{"compound": "trigonal RbPtO₆Cl", "space_group": "No. 149", "system": "-1% strain applied along the [0001] axis", "method": "SevenNet-0 (machine-learned potential)", "total energy per atom referenced to zero strain [meV per atom]": 0.283, "tension-positive uniaxial stress [GPa]": -0.586}
{"compound": "trigonal NiCu₂", "space_group": "No. 164", "system": "+1.5% strain applied along the [11-20] axis", "method": "CHGNet 0.3.0 (machine-learned potential)", "total energy per atom referenced to zero strain [meV per atom]": 0.981, "tension-positive uniaxial stress [GPa]": 1.727}
{"compound": "trigonal AlB₂P₃", "space_group": "No. 156", "method": "TASK", "theoretical band-gap energy [eV]": 0.83}
{"compound": "trigonal TaNb₃Ti₂C₃", "space_group": "No. 156", "method": "DFT-PBEsol", "E_f [eV per atom]": -0.60}
{"compound": "In4As3Sb", "space_group": "R3m", "system": "-0.5% biaxial strain in the (0001) plane", "method": "DFT (r2SCAN)", "lowest ω_opt(Γ) (< 0 if imaginary) [cm-1]": 31.36}
{"compound": "hexagonal ZrPtGa", "space_group": "No. 194", "system": "+0.75% strain applied along the [11-20] axis", "method": "DFT (LDA)", "cell volume per atom [Å³ per atom]": 16.5}
{"compound": "Ba4N2HI", "space_group": "R-3m", "method": "DFT (r2SCAN)", "density [g/cc]": 5.246, "⟨dNN⟩ [Å]": 2.931, "a-axis lattice constant [Å]": 4.116, "unit cell dimension c [Å]": 45.65, "average I-site bond length (6 nearest neighbors) [Å]": 3.640}
{"compound": "hexagonal ZrTiBSe", "space_group": "No. 187", "system": "same cell size and shape as ZrTiCSe", "method": "DFT-PBEsol", "electron-phonon resistivity at 300 K [uOhm cm]": 30.0}
{"compound": "orthorhombic Pb₂Mg₂STe₂Se", "space_group": "No. 38", "method": "PET-OMat-S (machine-learned potential)", "E_f [eV per atom]": -0.71}
{"compound": "ZrN", "space_group": "P-62m", "method": "DFT (LDA)", "DOS within ~0.2 eV of EF [states/eV per atom]": 0.663}
{"compound": "8H-silicon carbide", "space_group": "No. 186", "system": "pressure: 5 GPa", "method": "DFT (r2SCAN)", "a-axis lattice constant [Å]": 3.057, "unit cell dimension c [Å]": 19.99, "density [g/cc]": 3.293, "⟨dNN⟩ [Å]": 1.872, "shortest Si–neighbor distance in the first coordination shell [Å]": 1.871, "distance from Si to its farthest first-shell neighbor [Å]": 1.879, "expt.": "SiC (6H + 15R) at ambient pressure: density = 3.22 g/cm³ (ceramic, hot-pressed, Archimedes water immersion); SiC (8H, P63mc) at ambient pressure: a = 3.079, c = 20.147 Å (300 K)"}
{"compound": "trigonal Ge₂Si₃C₃", "space_group": "No. 156", "method": "DFT-PBEsol", "cell volume per atom [Å³ per atom]": 12.7}